{"formula": "cluster of 6 Zn atoms on pristine, unpassivated wurtzite ZnO(10-10)", "case": "lowest total energy among the structures sampled, no cluster-surface reaction", "xc": "rev-vdW-DF2", "remark": "the same calculation in r2SCAN+rVV10 missed its lab check; a larger cell may hold a lower, longer shape", "cluster binding energy per atom vs. separated adatoms on the surface (positive = bound) [eV]": 0.01, "detachment energy of one atom to an isolated adatom [eV]": 0.13, "energy per metal atom referenced to the bulk phase of the metal [eV]": 0.30, "cohesive energy per atom of the adsorbed cluster, including its bonding to the surface, vs. free atoms (positive = bound) [eV]": 0.80, "E_frag (3 + 3 atoms, fragments adsorbed) [eV]": 0.50}
{"formula": "Sb_4 on clean Si(100)-p(2×2) with buckled dimers", "case": "lowest total energy among the structures sampled, no cluster-surface reaction", "xc": "HSE06+D3(BJ)//r²SCAN+rVV10", "remark": "the same calculation in r2SCAN+rVV10 missed its lab check; the intact adatom is only metastable", "cluster binding energy per atom vs. separated adatoms on the surface (positive = bound) [eV]": 0.64}